formula & symmetry & system & functional & remark & ⁶⁹Ga isotropic hyperfine coupling [MHz] & anisotropic part (A∥ − a_iso)/2 of the ⁶⁹Ga hyperfine interaction [MHz] \\
\hline
wurtzite gallium(III) nitride & P6_3mc, #186 & vacancy-cadmium pair (VN–CdGa), charge +1, spin 1/2, about Cs symmetry, nucleus: Ga with 3 N at 1.89 Å, 3.24 Å from the atom with the most spin & DD-PBE0 on HSE06 geometries & this charge is never the stable one; the isotropic part lacks core polarization & -22.1 & 19.3 \\